First-principles data

According to transition-state theory on r²SCAN+rVV10, the etch step (*O)3Si(NH2) + HCl(g) → (*O)3SiCl + NH3(g) (HCl replacing NH2) on α-cristobalite SiO2(101) at 4.9 NH2/nm² (1.63 nm² supercell) (remark: this method missed its lab check on barriers; a higher saddle may lie on the way; a lower path may exist; a proton is already shared or passed in the adsorbed state; the saddle covers only a later part of the step; the surface is metastable, as it has a lower form) has a log10 of the rate constant of crossing the barrier in s⁻¹ (from the adsorbed state, 25 °C) of -8.4, a log10 of the rate constant of crossing the barrier in s⁻¹ (from the adsorbed state, 250 °C) of 1.0 and a log10 of the rate constant of crossing the barrier in s⁻¹ (from the adsorbed state, 600 °C) of 6.0. According to DFT-r2SCAN, substitutional Si on Co sites at the CoSi(001)/TiN(111) interface (B20 CoSi, Ti-terminated TiN) (interface supercell with 6:15 surface cells, twist 0°, TiN strain components 1.5% and -2.4%, 1 antisite atom per 1.15 nm²) (remark: not checked against measurements; an idealized interface, with no sites tried inside the TiN; r2SCAN probably overstates its magnetism; the host has moments that may be an artifact; the interface was relaxed in a higher electronic state; the conductor would break within itself first) has a free-surface segregation energy from a substitutional site in bulk CoSi (negative if bound) (antisite atom on the CoSi fracture surface) of -2.14 eV. According to DFT-HSE06, Ru_i in ZB GaAs (spin state with total moment 0 μB for defect charge +2 and 1 μB for defect charge +1) (remark: from an extrapolated curve; such barriers missed their lab check, and real ones can be far lower) has a classical capture barrier from the configuration-coordinate curves (electron capture at charge +2) of 1.54 eV. At the DD-RSH-CAM level, Cl_i in Mg3CdTe4 (P-43m, No. 215) (ordered phase of the alloy) (remark: a lower state may be missing; a charge may not be stable; a further charge may be stable; the guest may have taken a host atom's site; this method missed its lab check) shows a highest stable charge of 2 e. According to HSE06 on r²SCAN geometries, an O atom (bonded to 2 In and 2 Zn; 2.99 Å from the defect) at interstitial H (charge -1; as H on metal; nearest metals Zn at 1.6 Å, Zn at 1.8 Å, Zn at 2.5 Å, In at 2.9 Å and Zn at 3.3 Å) in a-In-Zn-O (cation ratio In:Zn = 1:2) (remark: such values missed their lab check; a learned potential made the glass; usually not the lowest form at this charge) has a quadrupole coupling C_Q of ¹⁷O of 1.57 MHz. According to HISS, a near-interface O vacancy at SiO2 on fully relaxed Si0.25Ge0.75(001) (a-SiO2 side, 3.1 Å from interface 1, site with 2 Si nearest neighbors) (remark: one site in one model; one charge is only metastable; not converged with the cell's size; the same calculation in HSE06 missed its lab check) has a transition level above valence band of Si0.25Ge0.75 (+2/+1) of -0.60 eV, a transition level above valence band of Si0.25Ge0.75 (+2/0) of -1.57 eV and a transition level above valence band of Si0.25Ge0.75 (+1/0) of -2.54 eV. According to DFT-r2SCAN, an O atom (bonded to 2 Ga and 1 Zn; 3.97 Å from the defect) at an O vacancy holding one H (charge +1; as H on metal; the missing O was bonded to 1 Ga and 3 Zn; nearest metals Zn at 1.8 Å, Zn at 2.0 Å, Zn at 2.3 Å, Ga at 2.9 Å and Zn at 3.4 Å) in amorphous In-Ga-Zn oxide (In:Ga:Zn = 2:1:3) (remark: such values missed their lab check; a learned potential made the glass) has a quadrupole coupling C_Q of ¹⁷O of 4.87 MHz and a field-gradient asymmetry η of 0.35. According to PBEsol with spin-orbit coupling, α-In2Se3-type AlGaSeTe2 monolayer, atomic planes Te/Al/Se/Ga/Te from bottom to top (relaxed from a polar seed structure with metal-anion tetrahedra below and octahedra above) (remark: not checked against measurements; the polar form is unstable; another form is lower than the polar one) has a calculated band gap of 0.27 eV. At the rev-vdW-DF2//r²SCAN+rVV10 level, EtSH adsorbed on InP(100)-(2×2), ending in P dimers with one H each (coverage 0.72 per nm², intact) (remark: not checked against measurements) shows an adsorption energy (negative if bound) of -0.47 eV. At the LDA on r²SCAN+rVV10 geometries level, a free-standing (100) slab of polar orthorhombic (Pca21) ZrO2 with 6 cation layers (polar axis c, 1×2 cell, bare, doped with 1 N for O and 1 F for O per 51 Å² cell, dopants in the outermost cation layer) (remark: the same calculation in r2SCAN+rVV10 missed its lab check; the doped film is only metastable with the dopants in the middle) shows a segregation energy from the film's middle (negative if favorable) of -0.856 eV per N. At the PBEsol on HSE06 geometries level, Ga on Hf's site next to Sc on Hf's site in HfZrO4 (Pc) (polar orthorhombic phase, Hf and Zr in alternate (001) planes, charge -1, spin 1/2, about C1 symmetry) (remark: this charge is never the stable one) shows a net spin on all the Ga atoms of -0.01 electrons, a net spin on all the Hf atoms of 0.00 electrons, a net spin on all the O atoms of 1.03 electrons, a net spin on all the Sc atoms of -0.01 electrons and a net spin on all the Zr atoms of -0.01 electrons. According to DFT-HSE06, Cr_Zn in wurtzite ZnO (P6_3mc, No. 186) (lowest-energy structure taken separately for each charge) (remark: not checked against measurements) has a relaxation volume (charge +2, Fermi level at the valence band top) of 5.6 Å³, a relaxation volume (charge +2, Fermi level at the conduction band bottom) of 10.8 Å³, a slope of the formation energy with tensile biaxial strain in the (001) plane (charge +2, Fermi level at the valence band top) of -88 meV/% and a slope of the formation energy with tensile strain under uniaxial stress along [100] (charge +2, Fermi level at the valence band top) of -25 meV/%. At the LAK on r²SCAN geometries level, a Zn atom (bonded to 4 O; 2.71 Å from the defect) at an O vacancy with one H 2.2 Å away (charge -1; as H on metal; the missing O was bonded to 1 Ga and 2 Zn; the metals nearest to the vacant site are Zn at 1.6 Å, Ga at 1.7 Å, Zn at 1.7 Å, Zn at 2.7 Å and Zn at 3.3 Å) in a-InGaZnO4 (remark: such values missed their lab check; a learned potential made the glass; it may ionize in a larger cell; metals trap two of the electrons, and in HSE06 such forms are almost never as stable as charge +1) shows a quadrupole coupling C_Q of ⁶⁷Zn of 13.0 MHz. According to DFT-r2SCAN, CoAl (Pm-3m, No. 221) (under (001)[100] shear, all other stress components relaxed) (remark: run without spin, though a magnetic state lies lower at the highest stress) has a distance between the Co-Al neighbours that the load stretches most (at 17.5% shear strain) of 2.610 Å, a distance between the Co-Al neighbours that the load stretches most (at 21% shear strain) of 2.649 Å, a distance between the Co-Al neighbours that the load stretches most (at 24.5% shear strain) of 2.690 Å, a distance between the Co-Al neighbours that the load stretches most (at 28% shear strain) of 2.733 Å, a distance between the Co-Al neighbours that the load stretches most (at 31.5% shear strain) of 2.778 Å and a distance between the Co-Al neighbours that the load stretches most (at 35% shear strain) of 2.825 Å. According to DFT-PBEsol, GaN in the flat-layer P6_3/mmc-type hexagonal structure (planarity imposed), with Mg on 16.7% and Ta on 8.33% of cation sites (0 GPa, Ga36Mg8Ta4N48 quasirandom supercell, single configuration) (remark: not checked against measurements) has an energy relative to the wurtzite phase of 300.4 meV per formula unit. According to r²SCAN+rVV10//rev-vdW-DF2, the surface reaction SiCl4* → SiCl3* + Cl* on CsCl-type RuSi (110), Ru/Si-terminated, carrying 14.4 Si per nm² beforehand (0.97 nm² surface supercell) (remark: the same calculation in rev-vdW-DF2 missed its lab check on clean surfaces' barriers; DFT didn't follow the whole path) has an activation barrier from the adsorbed reactant of 1.11 eV and an energy of the transition state relative to the gas-phase reactant of 0.66 eV. At the DFT-r2SCAN level, Hf on Al's site next to interstitial N in wurtzite AlN (P63mc) (charge -2) (remark: such values missed their lab check) shows an initial-state N 1s binding-energy shift from the perfect crystal (mean over 2 atoms 3.4 Å from the defect's centre) of -1.45 eV. At the ωB97M-V/SMD//B3LYP-D4 with no outer waters level, aqueous [Fe(H3SiO4)2(H2O)4] (octahedral, quintet, ligand bound by 2 O, protonated at O ×6; ligand, in any protonation state: silicate) shows a lowest Wiberg bond order from Fe to the ligand's O of 0.18, a highest Wiberg bond order from Fe to the ligand's O of 0.29, a lowest Wiberg bond order from Fe to water of 0.10 and a highest Wiberg bond order from Fe to water of 0.14. According to PBEsol on r²SCAN geometries, vacancy-mediated cadmium diffusion in Os (P6_3/mmc, No. 194) (on the Os sublattice, in a pair with one Os vacancy) (remark: the same calculation in r2SCAN missed its lab check on differences between solutes) has an activation energy of diffusion with equilibrium vacancies of 6.07 eV and an activation energy of diffusion at a fixed vacancy concentration of 2.59 eV. At the PBEsol on HSE06 geometries level, Se_Si–F_i in diamond cubic Si (charge 0, spin 1/2, about Cs symmetry, nucleus: Si with 3 Si at 2.34 to 2.35 Å and 1 Se at 2.42 Å, with the most spin, mean of 2 alike) (remark: probably depends on the cell's size; sensitive to the k-mesh; the isotropic part lacks core polarization) shows an isotropic ²⁹Si hyperfine coupling a of -3.60 MHz and an axial ²⁹Si hyperfine coupling b (A∥ = a + 2b) of -5.08 MHz. According to r²SCAN with a full core hole, an O atom (neighbours Zn at 1.96 Å (which has 4 O), Zn at 1.97 Å (4 O), Zn at 2.04 Å (4 O), Zn at 2.05 Å (4 O)) in a-Ga-Zn-O (cation ratio Ga:Zn = 1:5) (defect-free, melt-quenched sample 6, broadened by 1 eV, energy scale aligned to the experimental peak of ZnO) (remark: such values missed their lab check; a learned potential made the glass) has an onset of the O K-edge absorption (where the cross-section reaches 0.25 Mb) of 532.15 eV, a centroid of the O K-edge absorption (over 528 to 548 eV) of 538.51 eV, a peak energy of the O K-edge absorption (1st of 3 peaks) of 534.9 eV, a peak energy of the O K-edge absorption (2nd of 3 peaks) of 541.7 eV and a peak energy of the O K-edge absorption (3rd of 3 peaks) of 543.9 eV. According to LAK on r²SCAN geometries, hexagonal ZnO (P63mc) with Bi substituting for 6.25% of the Zn atoms (2.6×10²¹ cm⁻³) (periodic charge-neutral doping, pristine r2SCAN lattice constants, SOC not included) (remark: not checked against measurements; the mass is rough, as the band is strongly mixed) has a band velocity relative to the undoped band's (corrected for the array's band folding, at the Fermi surface) of 0.77. At the r²SCAN+rVV10//rev-vdW-DF2 level, the reaction Rh(EtCp)(cod)* → Rh(cyclo[CH2CH2CHCHCH2CHCHCH])(EtCp)* + H* on Rh(111) precovered with 5.7 CO per nm² (1.57 nm² cell, cod: 1,5-cyclooctadiene) (remark: the same calculation in rev-vdW-DF2 missed its lab check on clean surfaces' barriers; the barrier may be too high, as the path starts above the reactants' lowest state; the slab's lower magnetic state isn't used) shows an activation barrier from the adsorbed reactant of 0.98 eV and an energy of the transition state less that on the clean surface, both relative to the gas of -0.82 eV. At the rev-vdW-DF2//r²SCAN+rVV10 level, the reaction H(surface) + HI(g) → I(surface) + H2(g) on 4H-SiC(0001) with a full H monolayer on the surface Si atoms, after 3.1 nm⁻² of the H have been replaced by I (surface unit cell of 0.98 nm²) (remark: r2SCAN+rVV10 missed its lab check on metals; on the hexagonally stacked one of this polytype's two terraces) shows a mean reaction energy (from zero up to this coverage) of -0.82 eV and a mean reaction energy (from 1.0 per nm² up to this coverage) of -0.83 eV. According to PBEsol ΔSCF on r²SCAN+rVV10 geometries, a Hf atom (in C9H24HfN3; bonded to 3 N, and to O of the surface) of the adsorbed product of the step O-H* + Hf(NEtMe)4 → O-Hf(NEtMe)3* + HNEtMe on hydroxylated α-Al2O3(0001), with 5.1 terminal OH and 5.1 bridging OH per nm² (coverage 0.73 per nm²) (remark: its lab check passed, but had no case like this; its calibration, in a metal, may not carry over; the product may have lower forms; less sure for a transition metal in a compound) has a core-level Hf 4f7/2 binding energy (from the vacuum level of the adsorbate-free surface, calibrated to one measured line) of 19.60 eV. At the harmonic transition-state theory on RPBE//rev-vdW-DF2 level, the dissociation of adsorbed SiHCl3 into adsorbed SiHCl2 and Cl on O-covered, Si-terminated tetragonal WSi2(112) (12.9 O nm⁻²) (1.24 nm² surface supercell) (remark: the surface itself rearranges; may include a further rebuilding of the surface; the barrier may be too low, as DFT didn't follow the whole path) shows a log10 of the backward rate constant in s⁻¹ (300 °C, per site at unit coverages) of -1.7 and a log10 of the reaction probability per collision from the gas (300 °C, if the layer doesn't block it) of -20.9. According to r²SCAN+rVV10, the etch step (*N)2SiF2 + CHF3(g) → (*N)SiF3 + *N(CHF2) (CHF3 breaking the Si-N back bond; once the site has reacted with 1 HF; the site also has a dative bond to *NH2) on β-phase Si3N4 (0001) surface functionalized with NH2 at 6.0 groups/nm² and NH at 6.0 groups/nm² (1.50 nm² supercell) (remark: this method missed its lab check on barriers) has an activation barrier (from the adsorbed state) of 3.03 eV, a transition-state energy (relative to the separated reactants) of 2.53 eV and a reverse barrier of 2.52 eV. According to HSE06 on r²SCAN+rVV10 geometries, tetragonal (P42/nmc) Hf0.5Zr0.5O2 with Ca on 3.12% of the cation sites and W on 3.12% of the cation sites (stress-free, one quasi-random Hf15Zr15CaWO64 cell) (remark: not checked against measurements) has a calculated band gap (counting any defect levels) of 4.31 eV. According to DFT-r2SCAN, vacancy-mediated scandium diffusion in MoP (P-6m2, No. 187) (on the Mo sublattice, in a pair with one Mo vacancy) (remark: a structure wasn't relaxed in its final electronic state) has a Bader charge of Sc (at the transition state) of 1.52 e, a magnetic moment of Sc (at the transition state) of 0.02 μB, a relaxation volume (at the transition state) of 10.8 Å³, a shortest Sc-P distance (at the transition state) of 2.53 Å and a shortest Sc-Mo distance (at the transition state) of 3.17 Å. According to binary-encounter-Bethe (BEB) theory on G0W0 levels//ωB97X-D3(BJ), gaseous Ir(hfac)(CO) (name: carbonyl(hexafluoroacetylacetonato)iridium) (remark: not checked against measurements) has an electron-impact ionization rate coefficient (Maxwellian electrons, kT = 2 eV) of 7.7e-16 m³/s, an electron-impact ionization rate coefficient (Maxwellian electrons, kT = 3 eV) of 5.1e-15 m³/s, an electron-impact ionization rate coefficient (Maxwellian electrons, kT = 5 eV) of 3e-14 m³/s and an electron-impact ionization rate coefficient (Maxwellian electrons, kT = 10 eV) of 1.6e-13 m³/s. According to binary-encounter-Bethe (BEB) theory on G0W0 levels//ωB97X-D3(BJ), gaseous Hdmpd (name: 2,4-dimethyl-1,3-pentadiene) (remark: not checked against measurements) has an electron energy at the peak of the ionization cross section of 72 eV. According to DFT-r2SCAN, Si_Al–Si_Al in zinc blende AlAs (charge 0, Cs symmetry, local vibrational mode: the 3rd highest of 6 found about its light atoms, mostly of atoms other than the defect's Si and Si, in a phonon gap) (remark: the defect has a further local mode, which wasn't calculated) has a share of the mode's kinetic energy (on an Al 2.98 Å from the defect's Si) of 0.21, a share of the mode's kinetic energy (on an Al 2.96 Å from the defect's Si) of 0.17, a share of the mode's kinetic energy (on an Al 2.92 Å from the defect's Si) of 0.11, a share of the mode's kinetic energy (on the defect's Si with the longer distance to its nearest As) of 0.06, a share of the mode's kinetic energy (on a nearby As, the higher in share of 2 such) of 0.06 and a share of the mode's kinetic energy (on a nearby As, the lower in share of 2 such) of 0.05.